Calculated properties

Ge dangling bond backed by Si_2Ge, with added F, in the interface region of SiO₂ on a strain-relaxed Si₀.₇₅Ge₀.₂₅(001) substrate, within Si₀.₇₅Ge₀.₂₅, 0.9 Å from interface no. 1 / HSE (remark: one site in one model) / net spin moment, q = 0: 0.00 μ_B / shortest bond length of the F atom, to Ge, charge state 0: 1.769 Å / net atomic charge on the F atom from IAO population analysis, charge state 0: -0.54 e